{"formula": "gaseous TaI3", "case": "name: tantalum triiodide", "xc": "PBE0-D3(BJ)//ωB97X-D3(BJ)", "remark": "not checked against measurements; a ground state's spin is unsure", "first vertical ionization energy [eV]": 7.08, "adiabatic ionization energy (AIE) [eV]": 6.99, "adiabatic electron affinity (AEA) [eV]": 1.96}
{"formula": "amorphous InGaZnO4 of low density (5.53 g/cm³)", "case": "Zn atom (bonded to 4 O; 3.29 Å from the defect) at an O vacancy holding two H (charge +2; as one H on metal and a hydroxyl; the missing O was bonded to 1 Ga and 2 Zn; nearest metals Ga at 2.1 Å, Zn at 2.2 Å, Zn at 2.5 Å, Zn at 3.3 Å and Ga at 3.9 Å)", "xc": "r2SCAN meta-GGA", "remark": "such values missed their lab check; a learned potential made the glass", "C_Q (e²qQ/h) of ⁶⁷Zn [MHz]": 29.3, "quadrupole asymmetry parameter η": 0.49}
{"formula": "Si(100)-(2×1), with one OH and one H on each dimer, and every OH on the same side of the row versus methylated amorphous SiO2 (a model of SiOCH), with 2.8 Si-CH3 and 1.4 OH per nm²", "case": "initial uptake of bis(ethylcyclopentadienyl)ruthenium after the inhibitor (dimethylamino)trimethylsilane (100 Pa; a full layer wherever it stays), precursor at 10 Pa", "xc": "transition-state theory on r2SCAN+rVV10 (no better than guessing on published processes)", "remark": "this method missed its lab check on sticking probabilities; first steps on ideal surfaces, not a film's selectivity; one patch of a glass that a learned potential made; the slab may have a lower form; this approach missed its lab check on selectivity; uptake on hydroxylated Si may be too low", "log10 of the uptake rate on hydroxylated Si over that on SiOCH (150 °C)": -53.1, "log10 of the uptake rate on hydroxylated Si over that on SiOCH (250 °C)": -44.4, "log10 of the uptake rate on hydroxylated Si over that on SiOCH (350 °C)": -38.2}
{"formula": "gaseous MoCl(PMe3)2⁺", "case": "quintet, cation of: chlorobis(trimethylphosphine)molybdenum", "xc": "PBE0-D3(BJ)//ωB97X-D3(BJ)", "triplet energy relative to the quintet (without ZPE) [eV]": 0.45}
{"formula": "bare a-HfO2 slab", "case": "etch step CCl4(g) → CCl3 (near the surface, with no covalent bond to it) + Cl (on 1 Hf), where the CCl3 is held as a cation (CCl4 breaking its C-Cl bond), 1.19 nm² surface cell", "xc": "r2SCAN+rVV10", "remark": "one patch of a glass that a learned potential made", "TS Bader partial charge on the reacting O atom [e]": -1.34, "TS Bader partial charge on the reacting Hf atom [e]": 2.68, "TS Bader partial charge on the reacting C atom [e]": 0.48, "TS Bader partial charge on the reacting Cl atom [e]": -0.60}
{"formula": "a-InGaZnO (In:Ga:Zn = 1:2:1)", "case": "O atom (bonded to 2 In and 1 Ga; 3.78 Å from the defect) at interstitial H (charge -1; as a hydroxyl; nearest metals Ga at 2.4 Å, In at 2.5 Å, Ga at 2.8 Å, Ga at 2.9 Å and In at 3.0 Å)", "xc": "r2SCAN meta-GGA", "remark": "not checked against measurements; a learned potential made the glass; it may ionize in a larger cell; metals trap two of the electrons, and in HSE06 such forms are almost never as stable as charge +1; includes a lasting rearrangement of the glass; without the cell's charged background, about 0.2 eV higher per unit of positive charge; with the core hole its sign may differ", "initial-state chemical shift of the O 1s binding energy from its mean in the defect-free film [eV]": -0.34, "O 1s BE shift (initial state only, same atom, defective minus pristine) [eV]": -0.01}
{"formula": "gas-phase dissociative electron attachment e⁻ + MeCpH → C6H7⁻ (SMILES [CH2]C1=CC=CC1) + H", "case": "parent molecule: 1-methylcyclopentadiene", "xc": "B2GP-PLYP-D3(BJ)//ωB97X-D3(BJ)", "remark": "not checked against measurements", "thermochemical threshold at 0 K [eV]": 2.87}
{"formula": "the aqueous cleavage of the Si-O bond of Si-OH at a corner of the cage Si4O6, whose other corners bear H (a cluster model of SiO2) by HF", "case": "3 further explicit waters, etchant at 1 mol/L, associative path", "xc": "ωB97M-V/C-PCM//B3LYP-D4", "remark": "this method missed its lab check", "Gibbs energy change ΔG for forming the prereaction complex from the separated reactants at 25 °C [kJ mol⁻¹]": 33.3, "Gibbs free energy of the first transition state (Si-F bond formation) relative to the separated reactants at 25 °C [kJ mol⁻¹]": 48.9, "free-energy difference at 25 °C (first intermediate, an adduct, minus separated reactants) [kJ mol⁻¹]": 37.5, "TS2 free energy referenced to the free reactants (H-transfer step, T = 25 °C) [kJ mol⁻¹]": 34.0, "ΔG(IM2) relative to isolated reactants (adduct, T = 25 °C) [kJ mol⁻¹]": 22.0, "ΔG(isolated reactants → TS3) at 25 °C with the Si-O bond forming in TS3 [kJ mol⁻¹]": 39.2}
{"formula": "NiCl2(10-14)", "case": "reaction Ni(THF)* + THF(g) → Ni(THF)2* at a top Ni atom (originally bonded to 5 Cl), 1.44 nm² cell", "xc": "ωB97M-V//r2SCAN+rVV10", "remark": "not checked against measurements", "energy change on ligand uptake [eV]": -0.11}
{"formula": "a 6-atom Ir cluster on Ti(0001)", "case": "lowest form found, unreacted with the surface", "xc": "DFT (PBEsol)", "remark": "the same calculation in r2SCAN+rVV10 missed its lab check; includes a change of the slab's own moment; a larger cell may hold a lower, longer shape; the program warned about an electronic state; the slab's magnetism may be an artefact", "E_(N−1) + E1 − EN (adsorbed clusters and isolated adatom) [eV]": -0.03}
{"formula": "an adlayer of Cp on Ni-terminated δ-Ni2Si(100) (axes b < a < c)", "case": "1.05 nm² cell", "xc": "r2SCAN+rVV10//rev-vdW-DF2", "remark": "not checked against measurements", "E_form per adsorbate (mean, 1.0 nm⁻², reference states CH4(g), H2(g)) [eV]": 5.06, "E_form per adsorbate (mean, 1.9 nm⁻², reference states CH4(g), H2(g)) [eV]": 5.08, "E_form per adsorbate (mean, 2.9 nm⁻², reference states CH4(g), H2(g)) [eV]": 5.58, "E_form per adsorbate (mean, 3.8 nm⁻², reference states CH4(g), H2(g)) [eV]": 5.85}
{"formula": "hexagonal Ru2B3", "sg": "No. 194", "xc": "r2SCAN with spin–orbit coupling", "remark": "not checked against measurements", "electron-phonon coupling parameter": 0.132, "a-axis transport EPC constant": 0.124, "c-axis transport electron–phonon coupling constant": 0.174, "logarithmic mean phonon energy, ω_log [meV]": 36.4}
{"formula": "Co substituting for Si at the B20 CoSi(001)/O-terminated α-quartz SiO2(0001) coincidence interface", "case": "1.54 nm² per antisite atom, 8:7 surface unit cells, rotation angle 0°, misfit strains of 2.9% and 1.8% taken up by SiO2", "xc": "RPBE", "remark": "the same calculation in r2SCAN missed its lab check; an idealized interface, with no sites tried inside the SiO2; the partner has distorted; the host has moments that may be an artifact; the interface was relaxed in a higher electronic state; the conductor would break within itself first; the fracture surfaces are metastable; the bare oxygen-rich face may have a lower form", "antisite-induced change in W_sep per atom, Rice–Wang thermodynamic model, antisite on the CoSi fracture surface (negative if embrittling) [eV]": -0.70}
{"formula": "gas-phase electron–OsH3 collision process yielding the OsH2⁺ fragment ion, a neutral H atom and 2 free electrons", "xc": "r2SCAN-D4//ωB97X-D3(BJ)", "remark": "not checked against measurements", "thermochemical threshold at 0 K [eV]": 11.52}
{"formula": "8-formula-unit anatase TiO2 supercell with 1 Hf substituted for Ti", "case": "stress-free, space group P-42m, the ideal anatase cell's axes a ≤ b, single domain at 0 K and fixed strain", "xc": "r2SCAN+rVV10 with PBEsol's Born charges and ε∞", "remark": "this method missed its lab check", "orientationally averaged static dielectric constant": 55.9, "a-axis static dielectric constant": 71.2, "b-axis static dielectric constant": 71.2, "zero-frequency relative permittivity for E ∥ c": 25.1}
{"formula": "perovskite (SrTiO3)_4 containing 1 Ti-site Zn and 2 Sr-site La", "case": "stress-free P1 cell, most stable ordering found, pseudocubic frame with a ≤ b ≤ c", "xc": "DFT-LDA", "remark": "not checked against measurements; omits the quantum motion that keeps real SrTiO3 non-polar; includes local shifts around the defects", "polar displacement parallel to a averaged over titanium sites [Å]": 0.006, "polar displacement parallel to b averaged over titanium sites [Å]": 0.051, "polar displacement parallel to c averaged over titanium sites [Å]": 0.028}
{"formula": "AlEt3 adsorbed on bare Si(100), with buckled dimers (p(2×2))", "case": "molecularly adsorbed at 0.85 per nm²", "xc": "ωB97M-V//r2SCAN+rVV10", "remark": "the same calculation in r2SCAN+rVV10 missed its lab check; counts from the monomer, though the vapour can be largely dimers; at best metastable, as a reacted form is lower in r2SCAN+rVV10", "Ead (negative values indicate attraction to the surface) [eV]": -1.44}
{"formula": "MFM capacitor at V = 0 (film: Pca21 Hf0.5Zr0.5O2 (001), both electrodes: Mo (110))", "case": "8 cation planes thick, ordered alloy, bcc Mo strained to fit the film, abrupt single-domain model, polarization counted from cubic fluorite, with Ta in place of all the outermost cations and 1/2 O added for each outermost cation at its top interface, polarized toward the top interface, at the interface that the polarization points away from", "xc": "r2SCAN+rVV10", "remark": "not checked against measurements", "height of the first electrode layer above the film's outermost cations [Å]": 2.78, "out-of-plane buckling of the electrode's atomic layer adjacent to the film [Å]": 0.27, "electrode Bader charge (half nearest the interface) [e/nm²]": 3.02, "average Bader charge of the film's outermost O atoms [e]": -1.25, "maximum vertical offset Δz of the film's O from its outermost cations (positive toward the electrode) [Å]": 1.48}
{"formula": "amorphous Al2O3 surface with an OH density of 7.2 nm⁻²", "case": "bis(tert-butylimido)bis(dimethylamido)molybdenum adsorbed on a full inhibitor layer of aniline (bound by aniline + OH* → C6H6N* + H2O; 4.5 per nm²), 1.11 nm² supercell", "xc": "rev-vdW-DF2//r2SCAN+rVV10", "remark": "not checked against measurements; crowded by its periodic images; one patch of a glass that a learned potential made; the slab has a lower form", "molecular adsorption energy (negative if bound) [eV]": -0.72}
{"formula": "bond-breaking step that turns adsorbed CH2CH into adsorbed CH2C plus hydrogen adatom on Al/Sc-terminated Al3Sc(111)", "xc": "harmonic transition-state theory on optB88-vdW//rev-vdW-DF2", "remark": "the same calculation in rev-vdW-DF2 missed its lab check on barriers", "log10 of the forward rate constant in s⁻¹ at 200 °C": 3.8, "log10 of the forward rate constant in s⁻¹ at 300 °C": 5.6, "log10 of the forward rate constant in s⁻¹ at 400 °C": 6.8, "log10 kb (s⁻¹ per site, unit coverages) at 300 °C": 3.1}
{"formula": "reaction RuCp2* → Ru(Cp)* + (Cp)* on Ru(0001) precovered with 5.0 O per nm²", "case": "surface cell area 1.59 nm²", "xc": "r2SCAN+rVV10//rev-vdW-DF2", "remark": "the same calculation in rev-vdW-DF2 missed its lab check on clean surfaces' barriers; DFT didn't follow the whole path", "activation energy from the adsorbed reactant [eV]": 1.44, "apparent activation barrier, referenced to the gas-phase reactant [eV]": 0.13}
{"formula": "R3m InGaZnO4 with 11.1% of the Ga atoms replaced by Nb (1.4×10²¹ cm⁻³)", "case": "crystal with separate Ga and Zn layers, neutral dopants in a periodic supercell, undoped r2SCAN lattice parameters, Cs site symmetry, without SOC", "xc": "r2SCAN meta-GGA", "remark": "the same calculation in HSE06 missed its lab check; another form is close in energy, and other methods may prefer it", "theoretical Δ(EC − EV) on doping for the host-like band edges [eV]": 0.110}
{"formula": "COH on the Si-terminated C49-TiSi2(021) surface (a < c < b)", "xc": "rev-vdW-DF2", "remark": "this method missed its lab check", "formation energy taking CH4(g), H2O(g) and H2(g) as reference states [eV]": 1.89}
{"formula": "a-InGaZnO (In:Ga:Zn = 1:3:6)", "case": "Zn atom (bonded to 4 O at 1.92 to 2.01 Å), quenched sample no. 4, free of defects", "xc": "r2SCAN meta-GGA", "remark": "such values missed their lab check; a learned potential made the glass", "C_Q (e²qQ/h) of ⁶⁷Zn [MHz]": -16.3, "quadrupole asymmetry parameter η": 0.52}